With sX-LDA, we obtain for a (100)-oriented Ga5PSb4 surface (space group Imm2, #44) (film thickness 8.5 Å) a calculated VBM–CBM gap of 1.1 eV. With PBEsol, we obtain for La4RuAu3 (space group Pmm2, #25) a mean atomic volume of 26 Å^3/atom. With PBEsol, we obtain for gold incorporated on the rhodium sublattice (Au_Rh) in TiTaNbRh (space group P4mm, #99) (12.5% Au substitution) an electronic density of states near the Fermi level (within about 0.4 eV) of 0.816 states/eV per atom. With HSE06, we obtain for the (100) surface of TaFe2Pt (space group I-4m2) (3.7 Å film) a calculated VBM–CBM gap of 0.0 eV. With r2SCAN, we obtain for a (010)-oriented HfGe surface (space group Cmcm, #63) (film thickness 10.0 Å) a specific surface energy of 1.4 J m-2. With r²SCAN+D3(BJ), we obtain for cadmium incorporated on the indium sublattice (Cd_In) (site 2 of 6) in In6Se5S (space group P3m1, #156) (1 of 18 replaced) a calculated widest DOS gap near the Fermi level EF of 0.574 eV and a calculated E_LUMO − E_HOMO of 0.000 eV. Calculations on a (100)-oriented Sr2GdO4 surface (space group Pbam, #55) (film thickness 6.1 Å) with HSE06 (remark: doubtful: the cells may be in different spin or electronic states, so their differences needn't come from the stated change) yield an IP of 5.2 eV. With LDA, we obtain for In4Ga4P7As (space group Cm, #8) a calculated widest DOS gap near the Fermi level EF of 0.390 eV and a calculated E_LUMO − E_HOMO of 0.390 eV. Calculations on Zn substituting for Cu in Pd6CuAs (space group C2/m) (1 in 4) with HSEsol yield an electronic density of states near the Fermi level (within about 0.4 eV) of 0.376 states/eV per atom. With PBEsol, we obtain for ScInMnSe3 (space group Cmcm, #63) (remark: not the ground state) a cell parameter a of 3.856 Å, a b-axis length of 13.41 Å and a unit-cell edge length c of 10.40 Å. With r2SCAN, we obtain for magnesium incorporated on the zinc sublattice (Mg_Zn) in Sr3ZnN (space group R-3m, #166) (1 of 7 replaced) a cell parameter a of 7.426 Å, a unit-cell edge length c of 9.106 Å, a mean distance between the dopant and its 12 nearest neighbours of 3.758 Å and an atomic volume change ΔΩ/Ω0 of 1.022 %. With r2SCAN, we obtain for calcium incorporated on the yttrium sublattice (Ca_Y) (18-fold site) in YPd3AuB (space group P6/mmm, #191) (1 of 6 replaced) an electronic density of states near the Fermi level (within about 0.4 eV) of 0.351 states/eV per atom. Calculations on BaIrAlO6 (space group P312, #149) with HSE06 (remark: doubtful: it includes the strain energy of another functional's geometry) yield a ΔEf of -1.7 eV per atom. With HSE06, we obtain for a (110)-oriented Co2PtNi2Al5 surface (space group P4/mmm, #123) (film thickness 4.0 Å) a calculated VBM–CBM gap of 0.0 eV. Calculations on AgGaSTe (space group Cc, #9) with PBEsol yield a mean atomic volume of 25 Å^3/atom. Calculations on a neutral carbon interstitial (C_i) in Ta2V2CN3 (space group P3m1, #156) (supercell size: 32 atoms) with PBEsol yield an electronic density of states near the Fermi level (within about 0.4 eV) of 0.562 states/eV per atom. Calculations on MgNi6As4 (space group P-6m2) with PBEsol yield a ΔEf of -0.4 eV per atom. With r2SCAN, we obtain for a neutral titanium vacancy (V_Ti) (site 1 of 2) in Ti2NAs (space group R3m, #160) (28-site supercell, all Δμ = 0 relative to the elemental phases) an E_form of 3.8 eV. Calculations on ZrTiPt2Si2 (space group Pmc2_1, #26) with PBEsol (remark: without LO-TO splitting) yield a highest phonon wavenumber at q = 0 (without LO–TO splitting) of 429 cm⁻¹. With HISS, we obtain for a (001)-oriented KScTi2O6 surface (space group C2/c, #15) (film thickness 8.8 Å) a calculated minimum direct band gap of 5.812 eV. With PBEsol, we obtain for a (11-20)-oriented ScHfN2 surface (space group R-3m, #166) (film thickness 9.5 Å) an electronic density of states near the Fermi level (within about 0.2 eV) of 0.450 states/eV per atom. With PBEsol, we obtain for TaNO (space group I4_1md, #109) a shear modulus (VRH average) of 71.55 GPa, a modulus of elasticity (Hill average) of 193.3 GPa, an elastic tensor component C11 of 484.6 GPa, an elastic tensor component C12 of 128.2 GPa, an elastic tensor component C13 of 160.5 GPa and an elastic tensor component C33 of 215.6 GPa. With r2SCAN, we obtain for Rb3KThSe4 (space group P1) an electron effective mass of 0.53 m_e. With rVV10, we obtain for tantalum incorporated on the molybdenum sublattice (Ta_Mo) in Rb3NaMo2O8 (space group P-3m1, #164) (1 of 6 replaced) a net spin magnetisation per cell of 1 μ_B and a highest spin moment of any atom of 0.312 μ_B. Calculations on Ga3Al3PAs5 (space group P1, #1) with HSE06 yield a calculated widest DOS gap near the Fermi level EF of 2.025 eV and a calculated E_LUMO − E_HOMO of 2.025 eV. Calculations on Ba2CuAgAs2 (space group Amm2, #38) with HSE06 yield a ΔEf of -0.8 eV per atom. Calculations on the (11-20) surface of CdZn3Se2Te2 (space group P3m1) (10.5 Å film) with HISS (remark: doubtful: it includes the strain energy of another functional's geometry) yield a specific surface energy of 0.2 J m-2. Calculations on a (001)-oriented marcasite-type ruthenium dinitride surface (film thickness 6.7 Å) with r2SCAN yield an electronic density of states near the Fermi level (within about 0.2 eV) of 0.386 states/eV per atom. With LDA, we obtain for the (010) surface of MnAl2 (space group Fddd) (5.9 Å film) an electronic density of states near the Fermi level (within about 0.2 eV) of 0.746 states/eV per atom, a spin polarization near the Fermi level of -56.87 % and a highest spin moment of any atom of 2.310 μ_B. With vdW-DF2, we obtain for antimony incorporated on the tellurium sublattice (Sb_Te) (4-fold site) in dithallium tritelluride (space group C2/m, #12) (1 of 18 replaced) (remark: doubtful) a substitution energy of 0.0 eV. Calculations on a (11-20)-oriented Hf4AuZnN2 surface (space group P-6m2, #187) (film thickness 4.8 Å) with r2SCAN yield a mean NN distance of 2.277 Å, a slab thickness d between the centres of the outermost atoms of 3.797 Å and a shortest nearest-neighbor distance of 2.073 Å. Calculations on a (110)-oriented AuAgIn surface (space group I4mm, #107) (film thickness 11.2 Å) with HSE06 (remark: doubtful: it includes the strain energy of another functional's geometry) yield a specific surface energy of 0.5 J m-2.